DFT results

Q: What does rev-vdW-DF2//r2SCAN+rVV10 give for the etch reaction MgCl2(s) + 2 HCOOH(g) → Mg(HCOO)2(g) + 2 HCl(g) of bulk solid phase of MgCl2 (R-3m) (remark: only r2SCAN+rVV10 has a lab check's verdict)?
A: The ΔE_overall per atom removed is 1.97 eV.

Q: What does RPBE//r2SCAN+rVV10 give for the reaction Hf* + 4 F* + Ga(NMe2)3(g) → Hf vacancy + HfF3(NMe2)(g) + GaF(NMe2)2(g) at a top Hf atom (originally bonded to 6 F) on amorphous HfF4 (1.39 nm² slab cell) (remark: r2SCAN+rVV10 missed its lab check on which materials etch; one site of one small amorphous model)?
A: The ΔE_overall per atom removed is 0.97 eV.

Task: estimate the r2SCAN+rVV10 result for the reaction Ni* + 2 Cl* + HCOOH(g) → Ni vacancy + NiCl(HCOO)(g) + HCl(g) at a top Ni atom (originally bonded to 5 Cl) on NiCl2(10-14) (1.44 nm² cell) (remark: this method missed its lab check on which materials etch).
Answer: ΔE_overall per atom removed 3.65 eV

Q: What does HSE06-D3(BJ)//r2SCAN+rVV10 give for the etch reaction ScF3(s) + PMe3(g) → ScF3(PMe3)(g) of bulk solid phase of ScF3 (Pm-3m) (remark: only r2SCAN+rVV10 has a lab check's verdict)?
A: The ΔE_overall per atom removed is 2.31 eV.